Task: estimate the HSE06 result for the (010) surface of Zr2CoSi (Pmc21) (15.9 Å film).
Answer: DOS within ~0.2 eV of EF 0.703 states/eV per atom

Q: What does mBEEF give for the (010) VCr surface (Cmmm) (8.3 Å film) (remark: doubtful: the cell isn't fully relaxed)?
A: The DOS within ~0.2 eV of EF is 0.891 states/eV per atom.

Task: estimate the r2SCAN result for the (10-10) Nb4W3Mo2 surface (P-3m1) (11.7 Å film) (remark: doubtful).
Answer: DOS within ~0.2 eV of EF 0.767 states/eV per atom

Task: estimate the HSE06 result for the (100) PtPd2Ag6 surface (C2/m) (12.7 Å film).
Answer: DOS within ~0.2 eV of EF 0.224 states/eV per atom

Q: What does HSE06 give for the (110) surface of BaPdP (I41md) (12.4 Å film)?
A: The DOS within ~0.2 eV of EF is 0.412 states/eV per atom.

Task: estimate the rev-vdW-DF2 result for Ag3In2Sn2 (C2/m).
Answer: DOS within ~0.2 eV of EF 0.332 states/eV per atom

Task: estimate the r2SCAN result for the (101) NaPoSe2 surface (I4_1/amd) (10.7 Å film).
Answer: DOS within ~0.2 eV of EF 0.157 states/eV per atom

Task: estimate the r2SCAN result for a (11-20) film of TiAgIn (about 9 Å thick, with Au for the outermost Ag).
Answer: DOS within ~0.2 eV of EF 0.911 states/eV per atom